Simulation summary

formula  space group  case  functional  remark  result
cubic Ir  Fm-3m  cleavage through a sheet of Ag on Ir sites in the (111) plane, Ag areal density 3.91 nm⁻², i.e. 1 per 4 in-plane primitive cells, uncharged cell, interlayer spacing 2.22 Å at the cut  r2SCAN  this method missed its lab check  change in the relaxed work of separation per Ag atom (its segregation energy from the crystal to the new surface, negative if it embrittles) -1.20 eV; relative change in the relaxed work of separation (from the pure crystal's) -14.9 %
Pca2₁ Hf0.25Zr0.75O2 with 6.25% Ca on cation sites, compensated by vacancies on 3.12% of O sites  -  σ = 0, single SQS configuration, Zr23Hf7Ca2O62  r2SCAN  -  mean static permittivity (at fixed strain) 24.7; static permittivity along the long axis a (at fixed strain) 21.3; static permittivity along b (at fixed strain) 25.3; static permittivity along the polar axis c (at fixed strain) 27.5
single Ti adatom on bare C54-TiSi2(001)  -  -  RPBE  the same calculation in r2SCAN+rVV10 missed its lab check on metal adatoms; the adatom is only metastable, as it can enter the surface; a lower site may have been missed; the adatom is metastable, as it's lower once it enters or rearranges the surface; the thin slab distorts; the surface is metastable, as it has a lower form  adsorption energy from the free atom (negative if bound) -3.837 eV
O interstitial in amorphous In-Ga-Zn-O (In:Ga:Zn = 1:4:1)  -  site-averaged  HISS  a learned potential made the glass; not checked against measurements; it may sooner change its charge at most sites; a lower hop is often missed  lowest single-hop barrier (charge 0, the O-O bond passes to another pair of O) 1.73 eV
molybdenum segregated at the Rh(111)∥TiN(001) coincidence interface  -  A = 1.00 nm² per solute, coincidence lattice of 16:11 surface meshes, azimuthal rotation 4.3°, TiN strained by 2.4% and -0.8%  r2SCAN  not checked against measurements; an idealized interface, with no sites tried inside the TiN; the host has moments that may be an artifact  free-surface segregation energy from a substitutional site in bulk Rh (negative if bound) (solute on the Rh fracture surface) -0.31 eV
reaction Sc(Me-amd)Cp2* → ScCp2* + Me-amd* on Al/Sc-terminated Al3Sc(111) precovered with 6.9 H per nm²  -  2.03 nm² cell, Me-amd: N,N'-dimethylacetamidinate  RPBE//rev-vdW-DF2  the search may have missed a lower arrangement of the layer; only an estimate, as no saddle converged; the clean surface's value is doubtful; further bonds break past the saddle; it binds differently on the clean surface  energy of the transition state less that on the clean surface, both relative to the gas 1.00 eV
Ge(001)-(2×1):Cl surface, apart from the reacting sites  -  reaction H2O(g) → OH* + H* (dissociative adsorption) at the two atoms of one dimer (bare Ge and bare Ge), 2.56 nm² surface cell  rev-vdW-DF2//r2SCAN+rVV10  r2SCAN+rVV10 missed its lab check on barriers  activation barrier (from the adsorbed state) 1.30 eV; transition-state energy (relative to the separated reactants) 0.23 eV; reverse barrier 1.21 eV
freestanding Hf0.5Zr0.5O2 membrane with (100) faces and 6 cation layers, derived from the polar oIII polymorph (Pca2_1)  -  polarization on c, alternating Hf and Zr layers, (1×2) cell, bare surfaces, 1 Be-for-Hf substitution and 1 O vacancy per 51 Å² cell, dopants in the middle layers  r2SCAN+rVV10  not checked against measurements; the doped film is only metastable; the k-mesh can miss a band edge  ionisation energy (face with the higher vacuum level before doping) 7.59 eV; ionisation energy (face with the lower vacuum level before doping) 6.78 eV; electron affinity (face with the higher vacuum level before doping) 4.36 eV; electron affinity (face with the lower vacuum level before doping) 3.55 eV; calculated band gap (counting any surface states) 3.23 eV
amorphous indium gallium zinc oxide with an atomic ratio of In:Ga:Zn = 2:3:1  -  O atom (bonded to 2 Ga and 1 Zn; 3.13 Å from the defect) at interstitial H (charge -1; as a hydroxyl; nearest metals Zn at 2.3 Å, Ga at 2.5 Å, In at 2.7 Å, In at 3.0 Å and Ga at 3.1 Å)  LAK on r2SCAN geometries  such values missed their lab check; a learned potential made the glass; it may ionize in a larger cell; metals trap two of the electrons, and in HSE06 such forms are almost never as stable as charge +1; includes a lasting rearrangement of the glass  quadrupole coupling C_Q of ¹⁷O 5.31 MHz
the reaction SiClI3* → SiI3* + Cl* on Co/Si-terminated CoSi2(110)  -  -  rev-vdW-DF2  not checked against measurements  reaction energy (each species adsorbed separately) -1.12 eV
Si3N4 on Si(001)  -  N atom (bonded to 1 H at 1.02 Å and 2 Si at 1.72 to 1.74 Å; bonded to the added H; 0.1 Å into the amorphous Si3N4 from the interface) at interstitial H (charge +1; 0.9 Å into the amorphous Si3N4 from the interface) in a stack  PBEsol ΔSCF on HSE06 geometries  atoms' shifts narrowly missed their lab check; one small model of the interface; a bond of the stack has broken  core-level N 1s binding-energy shift (relative to the same atom without the defect) 0.64 eV; initial-state part of the N 1s shift (relative to the same atom without the defect) 0.58 eV; final-state (screening) part of the N 1s shift (relative to the same atom without the defect) 0.06 eV
amorphous gallium zinc oxide with an atomic Ga:Zn ratio of 1:5  -  O atom (neighbours Ga at 1.79 Å (which has 4 O), Zn at 1.92 Å (3 O), Zn at 1.93 Å (4 O); 2.71 Å from the defect) at an O vacancy (charge 0; the missing O was bonded to 1 Ga and 2 Zn; nearest metals Ga at 1.6 Å, Zn at 1.6 Å, Zn at 1.7 Å, Zn at 3.2 Å and Ga at 3.3 Å), broadened by 1 eV, energy scale aligned to the experimental peak of ZnO  r2SCAN with a full core hole  not checked against measurements; a learned potential made the glass  peak cross-section of the O K-edge absorption (the only peak) 1.18 Mb
A-La2O3  -  complex formed by an yttrium dopant on a lanthanum site and a fluorine dopant on an oxygen site, charge +1, on the O site with 6 La at 2.73 Å, atom: F with 5 La at 2.76 to 2.85 Å, 1 Y at 2.86 Å and 6 O at 3.01 to 3.12 Å, part of the defect  r2SCAN ΔSCF  such values missed their lab check, which had only other elements  core-level F 1s binding-energy shift (relative to F on O's site at charge +1) -0.12 eV; initial-state part of the F 1s shift (relative to F on O's site at charge +1) -0.12 eV; final-state (screening) part of the F 1s shift (relative to F on O's site at charge +1) 0.00 eV
surface reaction TaBr5* → TaBr4* + Br* on silicon-terminated TaSi2(10-12) precovered with 6.5 CH3/nm²  -  surface cell area 1.53 nm²  r2SCAN+rVV10//rev-vdW-DF2  the same calculation in rev-vdW-DF2 missed its lab check on clean surfaces' barriers; the surface itself rearranges; the saddle has no imaginary mode on a rigid slab; the layer rearranges into a higher form than its reference, and a lower one may exist; getting through the layer probably has a higher barrier  activation barrier from the adsorbed reactant 0.41 eV
ZnO  -  nickel dopant on a zinc site, spin state with total moment 3 μB for defect charge +1 and 2 μB for defect charge 0  HISS  -  mass-weighted displacement ΔQ between the charge states (+1/0) 1.52 amu^½ Å; largest displacement of an atom between the charge states (+1/0) 0.18 Å
tetragonal α-cristobalite SiO2(101) with 4.9 singly hydroxylated Si per nm²  -  one impact of a neutral 50 eV Ar atom, incident along the normal, aimed at a point 0.1 Å from the highest Si atom, on a line that passes 0.87 Å from O at the top and 1.68 Å from H 0.1 Å above the top, slab at 0 K, depths below the host's highest atom, negative above it  r2SCAN molecular dynamics  one trajectory, not a mean  kinetic energy of the slab (at 27.4 fs) 21.94 eV; kinetic energy of the slab (at 37 fs) 25.70 eV; kinetic energy of the slab (at 65.1 fs) 17.82 eV; kinetic energy of the slab (at 91.9 fs) 15.69 eV; kinetic energy of the slab (at 133.4 fs) 12.97 eV; kinetic energy of the slab (at 161 fs) 10.63 eV
gaseous TeOF  -  name: fluorooxotellurium  binary-encounter-Bethe (BEB) theory on G0W0 levels//ωB97X-D3(BJ)  not checked against measurements  electron-impact ionization rate coefficient (Maxwellian electrons, kT = 2 eV) 1.5e-16 m³/s; electron-impact ionization rate coefficient (Maxwellian electrons, kT = 3 eV) 1.3e-15 m³/s; electron-impact ionization rate coefficient (Maxwellian electrons, kT = 5 eV) 8.5e-15 m³/s; electron-impact ionization rate coefficient (Maxwellian electrons, kT = 10 eV) 4.6e-14 m³/s
Ni  Fm-3m  step along [011] on the (100) surface, unreconstructed, one layer high, from the vicinal (5 -1 1) surface with terraces 6.1 Å wide  LDA on rescaled PBEsol geometries  the same calculation in r2SCAN+rVV10 missed its lab check  step formation energy per period 219 meV; step formation energy per length 90.4 meV/Å
AlMe2(OiPr) adsorbed on GaN(0001), with NH2 on three in four of the top Ga atoms and NH3 on the rest  -  adsorbed without dissociation, 0.95/nm²  r2SCAN+rVV10  the slab has an unscreened polarization field  shortest bond from adsorbate Al to surface N 2.01 Å; shortest hydrogen bond (N-H···O, from the surface's H to the acceptor) 1.80 Å; largest change in Al-O bond length on adsorption 0.070 Å; largest change in Al-C bond length on adsorption 0.041 Å
hydroxylated HfO2(-111) of the monoclinic phase, with 2.3 terminal and 2.3 bridging OH groups and 2.3 H2O per nm²  -  reaction O-H* + WF6 → O-WF5* + HF (first ligand exchange), 1.31 nm² supercell  r2SCAN+rVV10  not checked against measurements  reaction energy (from the separated reactants to the separated products, at the best site found) -1.51 eV
Si  -  complex formed by a sodium interstitial and substitutional gold, total magnetic moment 0 μB for q = 0 and 1 μB for q = -1, metastable configuration at q = 0  r2SCAN  the spin is unsure; this method missed its lab check  transition level above valence band (0/-1) 0.54 eV; transition level below conduction band (0/-1) 0.23 eV
orthorhombic MoN  Pnma  gold dopant on a nitrogen site, rich limits from the elemental reference phases or the onset of spontaneous vacancy formation, neglecting secondary compound phases  RPBE on r2SCAN geometries  not checked against measurements; the perfect host can distort, which makes this less sure  solution energy (Mo-rich, Au from bulk Au) 5.94 eV; solution energy (N-rich, Au from bulk Au) 6.38 eV
a bilayer of ZrSSe (Se-Zr-S from the bottom) on PtSe2 sliding from AbC AcB to AbC BaC stacking  -  sites lettered from the bottom, anions in capitals, strained to a common lattice  LDA  not checked against measurements; rough, as the gap is nearly or fully closed; the LDA lacks long-range dispersion  interlayer binding energy (in AbC BaC stacking) 14.67 meV/Å²
amorphous Ga-Zn oxide (Ga:Zn = 5:1)  -  O atom (bonded to 3 Ga; 2.30 Å from the defect) at an O vacancy (charge 0; the missing O was bonded to 3 Ga; nearest metals Ga at 1.5 Å, Ga at 1.6 Å, Ga at 2.3 Å, Ga at 3.4 Å and Ga at 3.4 Å)  HSE06 on r2SCAN geometries  such values missed their lab check; a learned potential made the glass  quadrupole coupling C_Q of ¹⁷O 4.99 MHz